## an O vacancy with added Cl near the interface of orthorhombic Hf0.5Zr0.5O2(100) on amorphous Al2O3, 0.0 Å into the amorphous Al2O3 from interface 1
HSE results
remark: one site in one model; this method missed its lab check
isotropic HFCC (91Zr) of the atom with the largest spin population, charge state -2: 51.6 MHz

## interstitial hydrogen near the interface between amorphous ZrO2 and the underlying amorphous Al2O3, 1.4 Å into the amorphous Al2O3 from interface 2, bonded to 1 O at charge +1, bonded to 1 Zr at charge -1
HSE results
remark: one site in one model; the H stays a proton, with its electrons on the stack's own atoms; this method missed its lab check
isotropic HFCC (91Zr) of the atom with the largest spin population, charge state 0: 56.3 MHz